When VNa₂KO₄ (I4̄2m) is calculated with r²SCAN, the conduction-band effective mass is 2.38 m_e. When Ba2SrO3 (Immm) is calculated with GGA-PBEsol, the conduction-band effective mass is 0.50 m_e. We ran r²SCAN on MgKBN₂ (I4̄m2) and found that its conduction-band effective mass is 0.46 m_e. We ran GGA-PBEsol on Ca₂MgS₃ (Immm) (remark: doubtful) and found that its conduction-band effective mass is 0.42 m_e.